Formula; System; Method; Remark; Absolute change in vacuum-level offset upon doping [eV]
a free-standing (-111) film of 6 cation layers cut from monoclinic (P21/c) HfO2; with 2 H2O taken up on each face, doped with 1 La for Hf and 1 interstitial H per 44 Å² cell, dopants in the middle layers; r2SCAN on r2SCAN+rVV10 geometries; "not checked against measurements; sensitive to the arrangement of H"; 0.67